crystal  system  functional  remark  ½ΔP on switching, c-axis component [μC cm⁻²]
ZrO2, polar orthorhombic phase (Pca21)  (101) film at 0% biaxial strain, uniform polarization reversal with the polar and spacer layers swapping roles  LDA  not checked against measurements  56.4
Hf0.5Zr0.5O2, polar orthorhombic phase (Pca21)  (101) film at 0% biaxial strain, one quasi-random Hf16Zr16O64 cell, uniform polarization reversal with the polar and spacer layers swapping roles  r²SCAN  not checked against measurements  52.0